Ru2CoCu4Al (space group #160), Zn replacing Al, 1 in 4 / r2SCAN / a-axis length: 4.121 Å / c lattice constant: 20.19 Å / ⟨dNN⟩ (dopant site, 14-fold coordination): 2.706 Å / change in cell volume per atom: -0.085 %
RuPt4Pd3 (space group #139) / r2SCAN / a-axis length: 3.886 Å / c lattice constant: 15.77 Å
La2VIr4Si3 (space group #115) / r2SCAN / a-axis length: 4.167 Å / c lattice constant: 10.22 Å
Ru5Ni3 (space group #187) / r2SCAN / a-axis length: 2.659 Å / c lattice constant: 16.39 Å
GdCrO3 (space group Pnma), F substituting for O (4-fold site), 1 in 24 / PBEsol (remark: not the ground state) / a-axis length: 5.529 Å / cell parameter along the b axis: 7.562 Å / c lattice constant: 5.276 Å / ⟨dNN⟩ (dopant site, 2-fold coordination): 2.062 Å / change in cell volume per atom: 0.454 %
Ti4CuAl5 (space group #156), Zn replacing Al (site 4 of 5), 1 in 20 / r2SCAN / a-axis length: 2.872 Å / c lattice constant: 22.30 Å / ⟨dNN⟩ (dopant site, 12-fold coordination): 2.791 Å / change in cell volume per atom: -0.126 %
Cs2PdHgBr6 (space group #139) / r2SCAN / a-axis length: 7.906 Å / c lattice constant: 11.14 Å
Ba2RuIrGa6 (space group #225), Pd replacing Ru, 1 in 4 / r2SCAN / a-axis length: 9.655 Å / ⟨dNN⟩ (dopant site, 6-fold coordination): 2.503 Å / change in cell volume per atom: -0.800 %